First-principles data

o-hafnia (Pca2_1, orthorhombic), Sc incorporated on the Hf sublattice (ScHf), charge 0, spin 1/2, about C1 symmetry, nucleus: O with 3 Hf at 2.03 to 2.21 Å, 2.59 Å from the atom with the most spin
functional: DFT-HSE06
remark: a lower, rearranged state exists; the electron may be partly the host's own
principal ¹⁷O hyperfine value (smallest in size): 0.42 MHz
principal ¹⁷O hyperfine value (middle in size): 0.65 MHz
principal ¹⁷O hyperfine value (largest in size): -40.1 MHz
core-polarization part of the isotropic ¹⁷O hyperfine coupling: 11.4 MHz